{"compound": "SiO2(101) (α-cristobalite, single SiOH: 4.9 nm⁻²)", "system": "Cl atom (in Cl4Si2; bonded to Si; one of 4 alike) of the adsorbed product of the step O-Si(SiCl3)Cl2* + H → O-Si(SiCl3)Cl* + HCl (earlier: Si2Cl6 binds at O-H and loses Cl as HCl; SiCl3 = trichlorosilyl), at a coverage of 0.61/nm²", "method": "r²SCAN on r²SCAN+rVV10 geometries", "remark": "the product may have lower forms", "Bader effective charge of chlorine in the ground state [e]": -0.74, "final-state partial charge on Cl from Bader analysis, including the charge of the core hole [e]": 0.03, "number of electrons gained by the adsorbate on core-hole formation from Bader analysis, which overestimates the charge transfer": 0.08, "initial-state Cl 2p3/2 CLS range over like atoms (max − min) [eV]": 0.14}
{"compound": "amorphous Al2O3 with 7.2 OH per 100 Å² of surface", "system": "reaction O-H* + BuCHCH2 → O-(BuCHCH2·H)* (BuCHCH2 = 1-hexene), lateral cell area: 1.11 nm²", "method": "optB88-vdW//r²SCAN+rVV10", "remark": "not checked against measurements; one patch of a glass that a learned potential made; the slab has a lower form", "ΔE, separated reactants → adsorbed products [eV]": -1.08}
{"compound": "a-InZnO (In:Zn = 1:3)", "system": "In atom (bonded to 5 O; 2.57 Å from the defect) at interstitial H (charge -1; as a hydroxyl; nearest metals Zn at 2.4 Å, Zn at 2.4 Å, In at 2.5 Å, In at 2.6 Å and Zn at 3.4 Å)", "method": "LAK on r²SCAN geometries", "remark": "such values missed their lab check, which had only other elements; a learned potential made the glass; it may ionize in a larger cell; metals trap two of the electrons, and in HSE06 such forms are almost never as stable as charge +1", "¹¹⁵In quadrupolar coupling constant C_Q [MHz]": 272}
{"compound": "BOC(CH3)(CHC(CH3)(O))/Mo(110)", "method": "rev-vdW-DF2", "remark": "some starts fell apart, so it may be short-lived", "minimum adsorbate–surface B–Mo distance [angstrom]": 2.16, "minimum adsorbate–surface C–Mo distance [angstrom]": 2.22, "minimum adsorbate–surface O–Mo distance [angstrom]": 2.10, "d(B–O) in the adsorbate [angstrom]": 1.37, "length of the longest O-C bond within the adsorbed species [angstrom]": 1.48, "length of the longest C-C bond within the adsorbed species [angstrom]": 1.51}